Simulation summary

COS adsorbed on bare W(110), coverage 0.88 per nm², intact by rev-vdW-DF2 (remark: at best metastable, as a reacted form is lower in r2SCAN+rVV10) -> shortest bond from adsorbate C to surface W 2.10 Å